formula & system & method & remark & initial-state Zn 1s core-level shift (CLS) from the mean Zn binding energy in the defect-free film [eV] & initial-state ΔBE(Zn 1s) vs. the same atom without the defect [eV] \\
\hline
amorphous InGaZnO$_4$ quenched at 270 K/ps & Zn atom (neighbours O at 1.99, 2.00 and 2.17 Å; H at 1.73 Å; nearest metal Zn at 2.72 Å; 1.73 Å from the defect) at an O vacancy holding one H (charge -1; as H on metal; the missing O was bonded to 2 In and 2 Zn; nearest metals Zn at 1.8 Å, In at 2.1 Å, Zn at 2.1 Å, In at 2.4 Å and Ga at 3.3 Å) & DFT-r2SCAN & not checked against measurements; a learned potential made the glass; it may ionize in a larger cell; metals trap two of the electrons, and in HSE06 such forms are almost never as stable as charge +1; without the cell's charged background, about 0.2 eV higher per unit of positive charge; with the core hole its sign may differ & 0.88 & 0.88 \\